DFT results

r²SCAN+rVV10 gives Rb15Ga(BF4)Br12Cl3 in R3m a self-trapping energy EST of a hole of 1.47 eV and a separation between the STH level and the top of the valence band of 3.04 eV.
r²SCAN gives Cs9K3B24O40Br4 in R3m a self-trapping energy EST of a hole of 0.60 eV and a separation between the STH level and the top of the valence band of 2.70 eV.
r²SCAN+rVV10 predicts that P3N3F6 in Pnma, orthorhombic has a self-trapping energy EST of a hole of 0.75 eV and a separation between the STH level and the top of the valence band of 1.81 eV.
r²SCAN predicts that zinc beryllium selenide (ZnBe3Se4) in P-43m, cubic (remark: no self-trapped carrier was found) has a self-trapping energy EST of a hole of 0.00 eV.
r²SCAN gives Al4GaNa3K8F24 in Pm-3m, cubic a self-trapping energy EST of a hole of 1.99 eV and a separation between the STH level and the top of the valence band of 3.97 eV.
r²SCAN gives TaSrNaSiO6 in F-43m, cubic a self-trapping energy EST of a hole of 0.32 eV and a separation between the STH level and the top of the valence band of 1.13 eV.
r²SCAN predicts that CuLi2PO4 in Pmn2_1, orthorhombic has a self-trapping energy EST of a hole of 0.77 eV and a separation between the STH level and the top of the valence band of 1.61 eV.
r²SCAN predicts that AlLaSrGeO6 in F-43m, cubic has a self-trapping energy EST of a hole of 0.28 eV and a separation between the STH level and the top of the valence band of 0.97 eV.
r²SCAN predicts that α-PbO2-type GeO2 in Pbcn has a self-trapping energy EST of a hole of 0.61 eV and a separation between the STH level and the top of the valence band of 1.77 eV.
r²SCAN+rVV10 gives KNH2 in P2_1/m, monoclinic a self-trapping energy EST of a hole of 0.61 eV and a separation between the STH level and the top of the valence band of 1.67 eV.
r²SCAN gives Zn2InTaO6 in R3 a self-trapping energy EST of a hole of 0.51 eV and a separation between the STH level and the top of the valence band of 1.64 eV.
r²SCAN predicts that Hf2GeSiO8 in I-4m2 has a self-trapping energy EST of a hole of 0.56 eV and a separation between the STH level and the top of the valence band of 2.08 eV.
r²SCAN gives rock-salt MgO a self-trapping energy EST of a hole of 0.33 eV, a separation between the STH level and the top of the valence band of 1.12 eV and an O-site self-trapped hole (STH) level above the valence band edge of 1.12 eV.
r²SCAN predicts that Sr6Ga2O8NH2F in C2, monoclinic has a self-trapping energy EST of a hole of 0.98 eV and a separation between the STH level and the top of the valence band of 2.45 eV.
r²SCAN+rVV10 predicts that K2C2O4·H2O in C2/c, monoclinic has a self-trapping energy EST of a hole of 1.25 eV and a separation between the STH level and the top of the valence band of 3.24 eV.
r²SCAN gives Ca9Si4O18 in P2_1/c, monoclinic a self-trapping energy EST of a hole of 1.54 eV, a separation between the STH level and the top of the valence band of 2.98 eV and an O-site self-trapped hole (STH) level above the valence band edge of 2.98 eV.
r²SCAN predicts that KMg12O10F5 in P4/mmm has a self-trapping energy EST of a hole of 1.20 eV and a separation between the STH level and the top of the valence band of 2.69 eV.
r²SCAN predicts that TiHf3Si4O16 in P-4m2, tetragonal has a self-trapping energy EST of a hole of 0.39 eV and a separation between the STH level and the top of the valence band of 1.41 eV.
r²SCAN+rVV10 gives SrCa(O2)(OH)2 in P2/m a self-trapping energy EST of a hole of 1.36 eV and a separation between the STH level and the top of the valence band of 2.90 eV.
r²SCAN predicts that zinc vanadium oxide (ZnV2O6) in Cmce, orthorhombic has a self-trapping energy EST of a hole of 0.33 eV and a separation between the STH level and the top of the valence band of 1.18 eV.
r²SCAN predicts that ZnN2H4 in I-42d, tetragonal has a self-trapping energy EST of a hole of 0.69 eV and a separation between the STH level and the top of the valence band of 1.48 eV.
r²SCAN+rVV10 predicts that B2ONF in Cmcm, orthorhombic has a self-trapping energy EST of a hole of 0.18 eV and a separation between the STH level and the top of the valence band of 0.68 eV.
r²SCAN+rVV10 predicts that Cs2SH2Se in P4_2/m, tetragonal has a self-trapping energy EST of a hole of 0.51 eV and a separation between the STH level and the top of the valence band of 1.70 eV.
r²SCAN gives SnCa7Ge8F48 in R3, rhombohedral a self-trapping energy EST of a hole of 1.87 eV and a separation between the STH level and the top of the valence band of 3.71 eV.